First-principles data

DFT-r2SCAN run on molybdenum-doped α-Ga₂O₃, R-3c, with Mo substituting for 1.56% of the Ga atoms (6.5×10²⁰ /cm³), non-SOC calculation, ordered array of neutral impurities, host at its undoped r2SCAN lattice constants (remark: not checked against measurements) finished: calculated mean energy of the majority-spin Mo d level in the gap (above the valence band edge) = 2.75 eV, calculated bottom of the majority-spin Mo d level in the gap (above the valence band edge) = 2.71 eV, calculated top of the majority-spin Mo d level in the gap (above the valence band edge) = 2.83 eV, filling of the majority-spin Mo d level in the gap = 100 %, share on Mo of the majority-spin Mo d level in the gap = 79 %